Task: estimate the DD-PBE0 on HSE06 geometries result for the V_Si-C_Si associate in zinc blende Si0.5Ge0.5 (an ordered alloy, charge +1, spin 1/2, about Cs symmetry, nucleus: Si with 4 Ge at 2.40 to 2.41 Å, 6.12 Å from the atom with the most spin, mean of 2 alike) (remark: sensitive to the k-mesh).
Answer: net spin within the atom's Voronoi cell 0.013 electrons

Q: What does ωB97M-V//ωB97X-D3(BJ) give for the gas-phase dissociation WOCl3⁻ → WOCl2⁻ + Cl (remark: not checked against measurements)?
A: The dissociation energy at 0 K is 4.25 eV.

Q: What does RPBE on r2SCAN geometries give for vacancy-mediated Au diffusion in tungsten disilicide [I4/mmm, #139] (substituting for W, as a complex with a vacant W site) (remark: the same calculation in r2SCAN missed its lab check; may not be converged with the cell's size; an upper bound)?
A: The activation energy of diffusion at a fixed vacancy concentration is 5.99 eV.

Q: What does harmonic transition-state theory on RPBE//rev-vdW-DF2 give for the bond scission of adsorbed CH2C(CH2)CH2O that gives CH2C(CH2)CHO* and H* on ruthenium (0001)?
A: The log10 of the forward rate constant in s⁻¹ at 200 °C is 10.6, the log10 of the forward rate constant in s⁻¹ at 300 °C is 11.1, the log10 of the forward rate constant in s⁻¹ at 400 °C is 11.5 and the log10 of the reverse rate constant in s⁻¹ at 300 °C, per site at unit coverages is 6.6.

Q: What does DFT (r2SCAN) give for an O atom (bonded to 3 Ga; 3.68 Å from the defect) at interstitial H (charge -1; as H on metal; nearest metals Ga at 1.5 Å, Ga at 2.0 Å, Ga at 3.2 Å, Zn at 3.3 Å and Ga at 3.6 Å) in amorphous gallium zinc oxide with an atomic Ga:Zn ratio of 5:1 (remark: not checked against measurements; a learned potential made the glass; usually not the lowest form at this charge; includes a lasting rearrangement of the glass; without the cell's charged background, about 0.2 eV higher per unit of positive charge; with the core hole its sign may differ)?
A: The initial-state O 1s core-level binding energy shift relative to the O average in the defect-free film is 0.30 eV and the defect-induced initial-state shift in the O 1s binding energy of the same atom is -0.12 eV.

Task: estimate the r2SCAN-D4/SMD//B3LYP-D4 result for the aqueous cleavage of the Si-O bond of Si(CH3)(OH)2-OSiH3 (a cluster model of a low-k organosilicate) by water (helped by NH4⁺) (3 added explicit waters, c(etchant) = 1 mol/L, associative path instead of the lowest path located) (remark: this method missed its lab check).
Answer: overall free-energy barrier ΔG‡ (25 °C, largest climb from the reactants or any earlier minimum) 106.0 kJ mol⁻¹

Q: What does B2GP-PLYP-D3(BJ)//ωB97X-D3(BJ) give for gaseous W(CO)(NO)⁻ (singlet, anion of: carbonyl(nitrosyl)tungsten)?
A: The electronic energy difference (triplet minus singlet) is 0.70 eV.

Q: What does DFT-PBEsol give for the Zr adatom on Si/Zr-terminated CrB-type ZrSi(001) (ideal cut) (remark: not checked against measurements; its lowest form is Zr on Si's site plus Si adatom; this ideal face wouldn't be stable in equilibrium)?
A: The effective formation energy (stoichiometric bulk reference, 300 °C) is 1.58 eV.

Q: What does transition-state theory on optB88-vdW//r2SCAN+rVV10 give for the reaction [C4H10N]H* + RuO4 → [C4H10N]ORuO2(OH)* at a full inhibitor layer of butylamine (bound by BuNH2 → C4H11N*; 1.7 per nm²), less one molecule per cell, on amorphous Si3N4 surface with 4.3 NH2 nm⁻² and 4.3 NH nm⁻² (1.16 nm² surface unit cell, gas-phase pressure of 10 Pa) (remark: not checked against measurements; a higher saddle may lie on the way; a lower path may exist; an unconfirmed saddle; its edge-sharing tetrahedra may be unusually reactive; one patch of a glass that a learned potential made; the adsorbed precursor is ionized, so this holds only at about one per cell; the slab has a lower form; with estimated vibrations)?
A: The log10 of net reaction events per site per second at 150 °C, disregarding competing reactions is -0.7, the log10 of net reaction events per site per second at 250 °C, disregarding competing reactions is -0.4 and the log10 of net reaction events per site per second at 350 °C, disregarding competing reactions is -0.4.

Task: estimate the DFT (LDA) result for In-doped wurtzite GaN with In on 33.3% of cation sites ((0001)-oriented film at -2% biaxial strain, single Ga32In16N48 special quasirandom structure) (remark: not checked against measurements).
Answer: open-circuit longitudinal sound velocity along the c axis 7.45 km/s

Task: estimate the optB88-vdW//r2SCAN+rVV10 result for MoF6 adsorbed on a full inhibitor layer of acetic acid (bound by AcOH + OH* → C2H3O2* + H2O; 5.4 per nm²) on amorphous Al2O3 with 7.2 OH per nm² (1.11 nm² cell) (remark: not checked against measurements; one patch of a glass that a learned potential made; the reference layer relaxed to a lower form; the slab has a lower form).
Answer: molecular adsorption energy (negative if bound) -0.55 eV

Q: What does r2SCAN+rVV10 give for wurtzite-structure AlN containing 12.5 at.% zinc and 12.5 at.% silicon relative to total cations (0 GPa, Al36Zn6Si6N48 quasirandom supercell, single configuration)?
A: The ρ is 3.669 g cm⁻³, the effective polar phonon frequency perpendicular to c is 645 1/cm and the effective IR-active phonon frequency for E ∥ c is 603 1/cm.

Q: What does rev-vdW-DF2 give for adsorbed CH3CH(CH2)NCHCNC on the Ni-terminated (100) surface of δ-Ni2Si (axis convention b < a < c)?
A: The minimum adsorbate–surface C–Ni distance is 1.91 Å, the minimum adsorbate–surface N–Si distance is 1.88 Å, the maximum C-N bond length within the adsorbate is 1.47 Å and the maximum C–C bond distance in the adsorbate is 1.53 Å.

Task: estimate the PBE0-D3(BJ)//ωB97X-D3(BJ) result for the gas-phase DEA reaction SiHI + e⁻ → SiI⁻ + H (remark: not checked against measurements).
Answer: 0 K thermochemical threshold energy 1.32 eV

Task: estimate the LAK on r2SCAN geometries result for an O atom (bonded to 2 In, 1 Ga and 1 Zn; 2.96 Å from the defect) at an O vacancy holding two H (charge +2; as one H on metal and a hydroxyl; the missing O was bonded to 4 In; nearest metals In at 2.0 Å, In at 2.2 Å, In at 2.3 Å, In at 2.5 Å and Ga at 3.5 Å) in amorphous In-Ga-Zn oxide (In:Ga:Zn = 3:1:2) (remark: such values missed their lab check; a learned potential made the glass; includes a lasting rearrangement of the glass).
Answer: ¹⁷O quadrupolar coupling constant C_Q 2.62 MHz

Task: estimate the DFT-PBEsol result for the band of the Ge-Cl stretch of Cl bonded to Ge (one mode per cell) at the reacting site before the step SiCl2(g) + Cl* → SiCl3* (at a surface Ge atom next to Si) on Cl/Si(001)-(2×1) (2.4 nm² supercell).
Answer: harmonic frequency 392 1/cm

Task: estimate the hybrid DFT (HSE06) result for Ca3Pd [Pnma] (r2SCAN structure, axes c < a < b).
Answer: Fermi velocity averaged over the Fermi surface 5.11 ×10⁵ m/s

Q: What does PBE0-D4//rev-vdW-DF2 give for solid Ni(C6H14NO)2 (C6H14NO has SMILES CN(C)C(C)(C)C[O-]) (molecular crystal of Pbca symmetry, primitive cell containing 4 formula units) (remark: the same calculation in rev-vdW-DF2 missed its lab check on differences between like compounds)?
A: The static sublimation energy without vibrational contributions is 109.9 kJ mol⁻¹, the ΔH_subl at T = 298 K is 105.0 kJ mol⁻¹ and the static sublimation energy (D4 dispersion term only) is 115.6 kJ mol⁻¹.

Task: estimate the RPBE ΔSCF on r2SCAN+rVV10 geometries result for a C atom (bonded to 2 C and O) of intact adsorbed hexafluoroacetylacetone (enol) on Mo(110), with half a layer of O in threefold hollows (2×1) (coverage 0.89 per nm²) (remark: its lab check passed, but had no case like this; at best metastable, as a reacted form is lower).
Answer: C 1s core-level binding energy (CLBE, Fermi-level reference, aligned to one measured peak) 285.80 eV

Task: estimate the r2SCAN+rVV10 result for C2H4 adsorbate on hexagonal La2O3(0001) bearing 10.0 OH per nm² from hydroxylation (molecularly adsorbed at 0.83 per nm²) (remark: not checked against measurements; one of several forms of this termination; the surface is metastable, as it has a lower form).
Answer: adsorption energy E_ads (negative = exothermic) -0.36 eV

Q: What does r2SCAN+rVV10 give for H2 adsorbed on amorphous HfO2 surface with 6.7 OH groups per nm² following the reaction MoCl5 → MoCl4* + Cl* (1.19 nm² surface unit cell) (remark: one patch of a glass that a learned potential made)?
A: The minimum interatomic distance between H of the adsorbed molecule and Mo of the substrate surface is 2.95 Å and the net charge of the adsorbed molecule by Bader charge analysis is 0.00 e.

Task: estimate the rev-vdW-DF2 result for the band of the N-C stretch of CH2 bonded to C and N (mixed with the rock of CH3 bonded to C; the lower in wavenumber of 2 such; one mode per cell) at the reacting site after the step O-H* + Hf(NEtMe)4 → O-Hf(NEtMe)3* + HNEtMe on SiO2(101) (α-cristobalite, 4.9 single silanols/nm²) (1.6 nm² supercell) (remark: such values missed their lab check in r2SCAN+rVV10; the product may have lower forms).
Answer: harmonic frequency 840 1/cm

Q: What does rev-vdW-DF2 give for 3-layer MoS2 with AbA CaC AcA stacking (stacking sequence read from the bottom up, capital letters denote anions) (remark: not checked against measurements)?
A: The in-plane lattice parameter a constrained to the monolayer value is 3.163 Å, the interlayer binding energy per interface is 22.67 meV Å⁻², the electrostatic potential jump from the vacuum below to the vacuum above is 62.9 mV and the 2D polarization P_z (+z upward, normal to the layers) is 0.557 pC/m.

Task: estimate the PBE0-D3(BJ) on r2SCAN+rVV10 geometries result for one Kr atom in amorphous SiN:H containing 20 at.% hydrogen (modeled as Si44N62H26) (guest in the most stable position of one cell, its centre 0.73 Å from the nearest atom of the empty glass, nearest guest–host pair Kr–H at 2.29 Å) (remark: not checked against measurements; the glass is a bond-switching model).
Answer: solution energy (relative to the free gas, negative if bound) 0.38 eV

Q: What does DFT-PBEsol give for W-site Al impurity at the edge dislocation (b = 1/2⟨111⟩) in tungsten [Im-3m, #229] (1/2⟨111⟩(110) slip system, dislocation line along ⟨112⟩, one defect every 7.7 Å along the dislocation)?
A: The d_NN(Al) in the bulk is 2.75 Å and the Löwdin atomic charge on Al (bulk) is -0.58 e.

Q: What does LAK on r2SCAN geometries give for an In atom (bonded to 6 O; 3.73 Å from the defect) at an O vacancy (charge 0; the missing O was bonded to 4 In; nearest metals In at 1.9 Å, In at 2.1 Å, In at 2.2 Å, In at 2.6 Å and In at 3.6 Å) in amorphous indium gallium oxide with an atomic In:Ga ratio of 2:1 (remark: such values missed their lab check, which had only other elements; a learned potential made the glass; it may ionize in a larger cell)?
A: The C_Q(¹¹⁵In) is -194 MHz.

Q: What does RPBE//rev-vdW-DF2 give for CH2C(CH2)NH adsorbed on Si-terminated NiSi2(111) (remark: the same calculation in rev-vdW-DF2 missed its lab check)?
A: The E_f [CH4(g)/NH3(g)/H2(g) reference] is 3.39 eV.

Task: estimate the r2SCAN+rVV10 result for a freestanding (010)-oriented monoclinic ZrO2 (P21/c) thin film with a thickness of 6 cation layers (H2O coverage of 2 per 27 Å² on each side) (remark: not checked against measurements; sensitive to the arrangement of H).
Answer: average bond length of 3-fold coordinated O at the surface with the lower vacuum level 2.11 Å, avg. O Bader charge (bound to 3 cations, lower-E_vac face) -1.31 e, mean d(cation–OH) for OH bonded to 1 cation on the face with lower E_vac 2.10 Å, average Bader charge q(OH) at sites with 1 nearest-neighbour cation on the face of lower vacuum level -0.70 e, average bond length of 2-fold cation-coordinated OH at the termination with the lower vacuum level 2.15 Å and average Bader charge q(OH) at sites with 2 nearest-neighbour cations on the face of lower vacuum level -0.68 e

Task: estimate the HSE06 on r2SCAN geometries result for a Zn atom (bonded to 4 O; 3.40 Å from the defect) at an O vacancy holding two H (charge +2; as one H on metal and a hydroxyl; the missing O was bonded to 4 In; nearest metals In at 1.9 Å, In at 2.2 Å, In at 2.3 Å, In at 2.3 Å and Zn at 3.5 Å) in amorphous indium zinc oxide with an atomic In:Zn ratio of 1:1 (remark: such values missed their lab check; a learned potential made the glass).
Answer: ⁶⁷Zn quadrupole coupling constant (C_Q) 22.6 MHz

Task: estimate the ωB97X-D3(BJ) result for gaseous TiEtCl3⁺ (doublet, cation of: trichloro(ethyl)titanium).
Answer: centre-to-ligand Ti–C distance 2.298 Å, centre-to-ligand Ti–Cl distance 2.121 Å, minimum C-Ti-Cl angle 103 °, largest C–Ti–Cl bond angle 105 °, smallest chlorine–titanium–chlorine angle 114 ° and ∠(Cl–Ti–Cl)_max 115 °

Q: What does hybrid DFT (HSE06) give for an N atom (bonded to 3 Si at 1.70 to 2.04 Å; 2.0 Å from the defect's centre; 1.8 Å into the amorphous Si3N4 from the interface at the N face (000-1) of Al0.25Ga0.75N) at a Si dangling bond (backed by three N) (charge -1; 1.0 Å into the amorphous Si3N4 from the interface at the N face (000-1) of Al0.25Ga0.75N) in a stack of slab of Al0.25Ga0.75N with Si3N4-covered polar faces (remark: one small model of the interface)?
A: The ground-state N partial charge from intrinsic atomic orbitals is -1.07 e.

Task: estimate the LAK on r2SCAN geometries result for interstitial H (charge 0; with a neutral H atom or a hole on O) in a-InGaZnO (In:Ga:Zn = 5:1:6) (remark: not checked against measurements; a learned potential made the glass; such forms are almost never the stable ones; most sites ionize in HSE06).
Answer: average overall EPR linewidth (standard deviation) from In, Ga and H hyperfine interactions for 10 sites 15.0 mT, lowest root-mean-square width of the overall ESR hyperfine envelope from In, Ga and H nuclei among 10 sites 8.3 mT, second-moment width √M_2 of the whole EPR spectrum from In, Ga and H hyperfine couplings (highest of 10 sites) 22.5 mT and site-to-site scatter (1σ, 10 sites) in the standard deviation of the entire EPR pattern arising from In, Ga and H hyperfine interactions 4.4 mT